Mg5Ni2ZnSb2Te4 (R3m) by r²SCAN → net magnetization 0.00 μB/atom
Al4Be4Gd3O16Sc (Pm, No. 6) by r²SCAN (remark: the magnetic order is undecided) → net magnetization 0.25 μB/atom
Al2MoO16Tl2W3 (P3m1, No. 156) by r2SCAN+rVV10 → net magnetization 0.00 μB/atom
S3TeZn4 (P3m1, No. 156) by r²SCAN → net magnetization 0.00 μB/atom
2H-Br2La by r2SCAN+D4 → net magnetization 0.00 μB/atom
NaZnSiO2(BO3) (I4) by r²SCAN → net magnetization 0.00 μB/atom
MgZnAl2GeTe3 (P21) by HSE → net magnetization 0.00 μB/atom
Hf6N6Pb2Sc (P-3m1, No. 164) by r²SCAN → net magnetization 0.00 μB/atom
Al4MnNi3 (Cmmm, No. 65) by r²SCAN → net magnetization 0.00 μB/atom
C4Mo3Ta (P63/mmc, No. 194) by r²SCAN → net magnetization 0.00 μB/atom
Be4La2Zr (R-3m, No. 166) by r2SCAN+rVV10 → net magnetization 0.00 μB/atom
Mn4Si5W2 (Ibam, No. 72) by r²SCAN → net magnetization 0.00 μB/atom
Ge7Hf6Se7 (I4/mmm, No. 139) by r²SCAN → net magnetization 0.00 μB/atom
Bi5HfO7(NO3)4F (P1) by optB86b-vdW → net magnetization 0.00 μB/atom
SrYMgTaO6 (P21) by r²SCAN → net magnetization 0.00 μB/atom
BaN16Sc11Zr4 (I4/mmm, No. 139) by r²SCAN → net magnetization 0.00 μB/atom